Compound; Case; Theory; Calculated band gap [eV]
low-pressure magnesium boron nitride; +3% uniaxial strain along [1-100], other dimensions held; HSE06; 2.30